DFT results

Within r²SCAN, BeCd3O4 in P2_13 (no spin) is found to have a density of 7.17 g/cm³ and a cohesive energy of 3.67 eV/atom.
Ga4BeP4Se in Pmn2_1 was studied in a search for surface states (r2SCAN), where its computed part of the gap that surface states fill equals 0.04 eV, its computed reach of filled surface states into the gap equals 0.00 eV and its computed reach of empty surface states into the gap equals 0.04 eV.
Within r²SCAN, Ho2MgTe4 in Fd-3m is found to have a formation energy of -1.49 eV/atom.
Experiment gives Mo2N (cubic, Fm-3m) a density of 9.46 g/cm³ (298 K). Mo2N in P63/mmc was studied in r²SCAN, where its density equals 9.51 g/cm³, its energy above competing phases equals 42 meV/atom, its cohesive energy equals 5.67 eV/atom and its states at Fermi level equals 0.81 per eV per atom.
GaSiTe in R-3m was studied in r2SCAN+D4, where its formation energy equals -0.26 eV/atom.
Within r²SCAN, zinc-blende manganese mononitride(331) surface is found to have a surface energy of 1.34 J/m2.
Te16SeO47 in C2 was studied in r2SCANh, where its volume equals 11.7 Å³/atom.
Hf2LaBaN4 in P4/nmm was studied in r²SCAN, where its net magnetic moment equals 0.00 μB/atom.
MoAlB4 in P6/mmm was studied in r²SCAN, where its net magnetic moment equals 0.00 μB/atom.
Within r2SCAN+U, Ra2CePtO6 in P63/mmc is found to have a computed band gap of 1.92 eV.
MgB2C2(0001) surface in R-3c was studied in r²SCAN (remark: may be polar), where its surface energy equals 1.36 J/m2.
Within r²SCAN, Zr2CO in C2/c is found to have a formation energy of -1.95 eV/atom.